Calculated properties

Crystal & Case & Theory & Remark & Quadrupole coupling C_Q of ¹⁷O [MHz] \\
\hline
a-InGaZnO₄ (cooling rate 270 K/ps) & O atom (bonded to 1 In and 2 Ga; 3.21 Å from the defect) at an O vacancy holding one H (charge +1; as H on metal; the missing O was bonded to 2 In, 1 Ga and 1 Zn; nearest metals Ga at 1.8 Å, In at 2.2 Å, In at 2.3 Å, Zn at 2.4 Å and In at 3.6 Å) & LAK on r2SCAN geometries & such values missed their lab check; a learned potential made the glass & 4.47 \\
amorphous phase of In-Ga-Zn-O with 2:1:1 cation stoichiometry & O atom (bonded to 2 In and 1 Ga at 1.91 to 2.09 Å), defect-free, melt-quenched sample 1 & r2SCAN with semicore states & such values missed their lab check; a learned potential made the glass & 4.45 \\
a-In-Ga-O (cation ratio In:Ga = 1:1) & O atom (bonded to 2 In and 1 Ga; 3.76 Å from the defect) at an O vacancy (charge +2; the missing O was bonded to 2 In and 1 Ga; nearest metals In at 2.2 Å, In at 2.4 Å, Ga at 2.8 Å, Ga at 3.1 Å and Ga at 3.4 Å) & LAK on r2SCAN geometries & such values missed their lab check; a learned potential made the glass; includes a lasting rearrangement of the glass & 5.24 \\
amorphous phase of In-Ga-Zn-O with 4:1:1 cation stoichiometry & O atom (bonded to 2 In and 1 Ga; 2.48 Å from the defect) at an O vacancy holding one H (charge +1; as H on metal; the missing O was bonded to 2 In, 1 Ga and 1 Zn; nearest metals Ga at 2.0 Å, Zn at 2.2 Å, In at 2.4 Å, In at 2.6 Å and In at 2.8 Å) & LAK on r2SCAN geometries & such values missed their lab check; a learned potential made the glass & 5.36 \\
a-In-Zn-O (cation ratio In:Zn = 1:1) & O atom (bonded to 3 In and 1 Zn; 2.89 Å from the defect) at an O vacancy holding two H (charge 0; as two H on metals; the missing O was bonded to 4 In; nearest metals In at 2.1 Å, In at 2.1 Å, In at 2.3 Å, In at 2.5 Å and In at 3.5 Å) & LAK on r2SCAN geometries & such values missed their lab check; a learned potential made the glass; includes a lasting rearrangement of the glass & 1.31 \\
amorphous phase of In-Ga-Zn-O with 4:2:3 cation stoichiometry & O atom (bonded to 2 In and 2 Ga; 3.71 Å from the defect) at an O vacancy (charge 0; the missing O was bonded to 3 In and 1 Zn; nearest metals In at 1.9 Å, In at 2.2 Å, Zn at 2.3 Å, In at 2.3 Å and Zn at 3.2 Å) & HSE06 on r2SCAN geometries & such values missed their lab check; a learned potential made the glass; it may ionize in a larger cell & 3.86 \\
a-In-Ga-O (cation ratio In:Ga = 1:5) & O atom (bonded to 2 In and 2 Ga at 1.83 to 2.54 Å), defect-free, melt-quenched sample 1 & r2SCAN with semicore states & such values missed their lab check; a learned potential made the glass & -3.24 \\
amorphous phase of In-Ga-Zn-O with 1:1:2 cation stoichiometry & O atom (bonded to 1 In, 1 Ga and 2 Zn; 3.20 Å from the defect) at an O vacancy holding one H (charge +1; as H on metal; the missing O was bonded to 1 In, 1 Ga and 2 Zn; nearest metals In at 2.0 Å, Zn at 2.3 Å, Zn at 2.4 Å, Ga at 2.7 Å and Zn at 3.5 Å) & LAK on r2SCAN geometries & such values missed their lab check; a learned potential made the glass; includes a lasting rearrangement of the glass & 2.86 \\